Simulation summary

Task: estimate the DFT (PBEsol) result for the band of the O-H stretch of OH bonded to Si and Zr (one mode per cell) at the reacting site before the step Zr-O-H* + HfCl4 → Zr-O-HfCl3* + HCl (earlier: ZrCl4 binds at O-H and loses Cl as HCl, then H2O replaces the grafted group's Cl with OH, releasing HCl (three times)) on hydroxylated α-cristobalite SiO₂(101) (single silanols, 4.9 OH/nm²) (1.6 nm² surface cell) (remark: not checked against measurements; rough, from few k-points).
Answer: IR band intensity per simulation cell (sum over both field directions parallel to the surface) 160 km/mol